Simulation summary

formula & symmetry & case & functional & result \\
\hline
Au-In-Ga compound Au2InGa4 & C2/m, monoclinic & - & GGA-PBEsol & crystallographic density D_x 9.592 g/cm3; mean distance to the closest neighbouring atom 2.677 Å; cell parameter a 9.141 Å; lattice parameter b 5.239 Å; lattice parameter c 6.455 Å; β (conventional cell) 118.1 deg \\
Zn-Cu compound Zn7Cu & Fmmm, orthorhombic & - & r²SCAN & crystallographic density D_x 7.853 g/cm3; mean distance to the closest neighbouring atom 2.627 Å; cell parameter a 5.250 Å; lattice parameter b 7.416 Å; average Zn-site bond length (12 nearest neighbors) 2.699 Å \\
Zn2Cr4CAs & P-3m1, trigonal & - & GGA-PBEsol & crystallographic density D_x 7.432 g/cm3; mean distance to the closest neighbouring atom 2.295 Å; cell parameter a 2.779 Å; lattice parameter c 14.22 Å; average As-site bond length (6 nearest neighbors) 2.455 Å \\
IrPd3Ge2Si2 & P4mm & - & GGA-PBEsol & crystallographic density D_x 10.18 g/cm3; mean distance to the closest neighbouring atom 2.476 Å; cell parameter a 3.380 Å; lattice parameter c 10.18 Å; average Ir-site bond length (10 nearest neighbors) 2.687 Å \\
ordered IrCoSi0.75Ge0.25 & Pm, monoclinic & - & r²SCAN & crystallographic density D_x 12.93 g/cm3; mean distance to the closest neighbouring atom 2.401 Å; cell parameter a 5.157 Å; lattice parameter b 3.911 Å; lattice parameter c 7.396 Å; β (conventional cell) 90.30 deg \\
lead tantalum titanium oxide Pb3TaTi2O9 & P-3m1, trigonal & - & r²SCAN & crystallographic density D_x 9.113 g/cm3; mean distance to the closest neighbouring atom 2.140 Å; cell parameter a 5.631 Å; lattice parameter c 6.916 Å; average Pb-site bond length (12 nearest neighbors) 2.820 Å \\
Fe6NiPtN2 & P4/mmm & P4/mmm order with 67% unlike pairs & r²SCAN & crystallographic density D_x 9.221 g/cm3; mean distance to the closest neighbouring atom 2.063 Å \\
ordered In0.6Al0.4P0.6Sb0.4 & Imm2, orthorhombic & - & r²SCAN & crystallographic density D_x 4.534 g/cm3; mean distance to the closest neighbouring atom 2.552 Å; cell parameter a 4.243 Å; lattice parameter b 4.243 Å; lattice parameter c 29.90 Å; average P-site bond length (4 nearest neighbors) 2.529 Å \\